DFT results

When C on O's site next to N on O's site in monoclinic ZrO2 (P21/c) (charge +2, spin 1/2, on the O site with 3 Zr at a mean 2.09 Å and the O site with 3 Zr at a mean 2.09 Å, about C1 symmetry, nucleus: Zr with 5 O at 2.06 to 2.18 Å, 1 N at 2.28 Å and 1 C at 2.29 Å, 2.29 Å from the atom with the most spin) is calculated with HSE06 (remark: hardly checked against measurements for such a metal; much of the isotropic part may be the PAW potential's error; the isotropic part is numerically unsure by about 3 MHz; the orbital term is left out, and may be large; the isotropic part lacks core polarization), the ⁹¹Zr Fermi contact term A_iso is 26.4 MHz.